Simulation summary

HfCo6Ge3Si3 (P-6m2, No. 187) (-1.5% uniaxial strain along [11-20]) was studied in PBEsol, where its lattice constant c equals 7.654 Å, its density equals 8.754 g/cm³, its mean distance to the nearest neighbour equals 2.392 Å, its shortest distance from Co to its first shell of neighbours equals 2.351 Å, its longest distance from Co to its first shell of neighbours equals 2.558 Å and its mean transverse strain equals 0.336 %.
Fe2CoPd5 (P4/mmm, No. 123) (-0.75% biaxial strain in the (100) plane) was studied in PBEsol, where its lattice constant c equals 3.727 Å, its density equals 10.93 g/cm³, its mean distance to the nearest neighbour equals 2.633 Å, its shortest distance from Co to its first shell of neighbours equals 2.633 Å, its longest distance from Co to its first shell of neighbours equals 2.695 Å and its strain normal to the (100) plane equals 0.641 %.
CrMoO6 (P4mm, No. 99) was studied in PBEsol (remark: doubtful), where its lattice constant c equals 4.181 Å.
Zn5Se2Te3 (R3m, No. 160) (-1% biaxial strain in the (10-10) plane) was studied in PBE, where its lattice constant c equals 51.44 Å, its density equals 5.380 g/cm³, its mean distance to the nearest neighbour equals 2.557 Å, its shortest distance from Te to its first shell of neighbours equals 2.624 Å, its longest distance from Te to its first shell of neighbours equals 2.657 Å and its strain normal to the (10-10) plane equals 0.776 %.
B11 TiAg (P4/nmm) (-0.75% uniaxial strain along [100]) was studied in PBEsol, where its lattice constant c equals 8.069 Å, its density equals 7.828 g/cm³, its mean distance to the nearest neighbour equals 2.807 Å, its shortest distance from Ti to its first shell of neighbours equals 2.763 Å, its longest distance from Ti to its first shell of neighbours equals 2.894 Å and its mean transverse strain equals 0.206 %. Measurements on unstrained TiAg (B11, P4/nmm) find a = 2.9, c = 8.14 Å.
MgZnO2 (P3m1, No. 156) (+1% biaxial strain in the (10-10) plane) was studied in PBE, where its lattice constant c equals 5.260 Å, its density equals 4.073 g/cm³, its mean distance to the nearest neighbour equals 2.001 Å, its shortest distance from Zn to its first shell of neighbours equals 2.014 Å, its longest distance from Zn to its first shell of neighbours equals 2.016 Å and its strain normal to the (10-10) plane equals -0.981 %.
Within PBE, Sr2HfZrO6 (I4/m) (-3% biaxial strain in the (110) plane) is found to have a lattice constant c of 8.121 Å, a density of 6.658 g/cm³, a mean distance to the nearest neighbour of 2.158 Å, a shortest distance from Zr to its first shell of neighbours of 2.034 Å, a longest distance from Zr to its first shell of neighbours of 2.143 Å and a strain normal to the (110) plane of 1.860 %.
Zr2Nb3C2N3 (R3m, No. 160) (+1% biaxial strain in the (11-20) plane) was studied in r2SCAN, where its lattice constant c equals 39.38 Å, its density equals 7.490 g/cm³, its mean distance to the nearest neighbour equals 2.238 Å, its shortest distance from Nb to its first shell of neighbours equals 2.199 Å, its longest distance from Nb to its first shell of neighbours equals 2.345 Å and its strain normal to the (11-20) plane equals -0.629 %.
Within PBE, ScGa3O6 (R3, No. 146) (+2.25% uniaxial strain along [11-20]) is found to have a lattice constant c of 13.77 Å, a density of 5.481 g/cm³, a mean distance to the nearest neighbour of 1.964 Å, a shortest distance from Ga to its first shell of neighbours of 1.941 Å and a longest distance from Ga to its first shell of neighbours of 2.186 Å.
AgO4I (I-42m, No. 121) (+2% biaxial strain in the (001) plane) was studied in PBE+D3(BJ) (remark: doubtful), where its lattice constant c equals 6.944 Å, its mean distance to the nearest neighbour equals 1.922 Å, its shortest distance from I to its first shell of neighbours equals 1.808 Å and its longest distance from I to its first shell of neighbours equals 1.808 Å.
LaAl2B (P6222, No. 180) (-2% uniaxial strain along [11-20]) was studied in PBE, where its lattice constant c equals 8.313 Å, its density equals 4.528 g/cm³, its mean distance to the nearest neighbour equals 2.416 Å, its shortest distance from B to its first shell of neighbours equals 2.183 Å, its longest distance from B to its first shell of neighbours equals 2.205 Å and its mean transverse strain equals 0.761 %.
CuInCl4 (R-3m, No. 166) was studied in PBEsol (remark: doubtful), where its lattice constant c equals 16.69 Å.